{"formula": "cubic Yb₂Ge₂O₇", "case": "calculated at 600 K", "xc": "DFT-r2SCAN", "frequency below which phonons contribute 50% of κ_L in 100 nm grains [cm^-1]": 76, "frequency below which phonons contribute 90% of κ_L in 100 nm grains [cm^-1]": 315}
{"formula": "BiPdHo", "sg": "F-43m", "case": "calculated at 600 K", "xc": "DFT-r2SCAN", "frequency below which phonons contribute 50% of κ_L in 100 nm grains [cm^-1]": 62, "frequency below which phonons contribute 90% of κ_L in 100 nm grains [cm^-1]": 111}
{"formula": "perovskite MnTbO₃", "case": "calculated at 300 K", "xc": "r2SCAN+U", "frequency below which phonons contribute 50% of κ_L in 100 nm grains [cm^-1]": 82, "frequency below which phonons contribute 90% of κ_L in 100 nm grains [cm^-1]": 398}
{"formula": "huntite-type DyAl₃B₄O₁₂", "case": "calculated at 600 K", "xc": "DFT-r2SCAN", "frequency below which phonons contribute 50% of κ_L in 100 nm grains [cm^-1]": 142, "frequency below which phonons contribute 90% of κ_L in 100 nm grains [cm^-1]": 383}
{"formula": "CaNa₆I₈", "sg": "Fm-3m", "case": "calculated at 300 K", "xc": "r2SCAN+rVV10", "frequency below which phonons contribute 50% of κ_L in 100 nm grains [cm^-1]": 32, "frequency below which phonons contribute 90% of κ_L in 100 nm grains [cm^-1]": 65}
{"formula": "NaErS₂O₈", "sg": "P2₁/m", "case": "calculated at 300 K", "xc": "DFT-r2SCAN", "frequency below which phonons contribute 50% of κ_L in 100 nm grains [cm^-1]": 60, "frequency below which phonons contribute 90% of κ_L in 100 nm grains [cm^-1]": 249}
{"formula": "BaNd2Sc2O7", "sg": "P42/mnm", "case": "at 600 K", "xc": "DFT-r2SCAN", "frequency below which phonons contribute 50% of κ_L in 100 nm grains [cm^-1]": 56, "frequency below which phonons contribute 90% of κ_L in 100 nm grains [cm^-1]": 292}
{"formula": "TmAl₃B₄O₁₂", "sg": "R32", "case": "calculated at 600 K", "xc": "DFT-r2SCAN", "frequency below which phonons contribute 50% of κ_L in 100 nm grains [cm^-1]": 143, "frequency below which phonons contribute 90% of κ_L in 100 nm grains [cm^-1]": 415}
{"formula": "ZrBaGe₂O₇", "sg": "C2", "case": "calculated at 600 K", "xc": "DFT-r2SCAN", "frequency below which phonons contribute 50% of κ_L in 100 nm grains [cm^-1]": 79, "frequency below which phonons contribute 90% of κ_L in 100 nm grains [cm^-1]": 286}
{"formula": "Ta₂La₂O₇F₂", "sg": "C2/m", "case": "calculated at 600 K", "xc": "DFT-r2SCAN", "frequency below which phonons contribute 50% of κ_L in 100 nm grains [cm^-1]": 78, "frequency below which phonons contribute 90% of κ_L in 100 nm grains [cm^-1]": 380}
{"formula": "Ta₂MnZn₂O₈", "sg": "C2/c", "case": "calculated at 300 K", "xc": "r2SCAN+U", "frequency below which phonons contribute 50% of κ_L in 100 nm grains [cm^-1]": 60, "frequency below which phonons contribute 90% of κ_L in 100 nm grains [cm^-1]": 217}
{"formula": "Ta₂CoMg₂O₈", "sg": "C2/c", "case": "calculated at 300 K", "xc": "r2SCAN+U", "frequency below which phonons contribute 50% of κ_L in 100 nm grains [cm^-1]": 73, "frequency below which phonons contribute 90% of κ_L in 100 nm grains [cm^-1]": 347}
{"formula": "CrI3", "sg": "C2/m", "case": "at 300 K", "xc": "r2SCAN+U+rVV10", "frequency below which phonons contribute 50% of κ_L in 100 nm grains [cm^-1]": 38, "frequency below which phonons contribute 90% of κ_L in 100 nm grains [cm^-1]": 88}
{"formula": "FeLuBa₂O₆", "sg": "Fm-3m", "case": "calculated at 300 K", "xc": "r2SCAN+U", "frequency below which phonons contribute 50% of κ_L in 100 nm grains [cm^-1]": 83, "frequency below which phonons contribute 90% of κ_L in 100 nm grains [cm^-1]": 227}
{"formula": "AlOCl", "sg": "Pmmn", "case": "calculated at 600 K", "xc": "r2SCAN+rVV10", "frequency below which phonons contribute 50% of κ_L in 100 nm grains [cm^-1]": 120, "frequency below which phonons contribute 90% of κ_L in 100 nm grains [cm^-1]": 422}
{"formula": "LaBa₂AsO₆", "sg": "Fm-3m", "case": "calculated at 600 K", "xc": "DFT-r2SCAN", "frequency below which phonons contribute 50% of κ_L in 100 nm grains [cm^-1]": 101, "frequency below which phonons contribute 90% of κ_L in 100 nm grains [cm^-1]": 290}